Simulation summary

1. Ca1 Cu1 Ge2 Pt1 (I-4m2, #119): r²SCAN ε_2^inter(3 eV) 11, ε_2^inter(5 eV) 6.7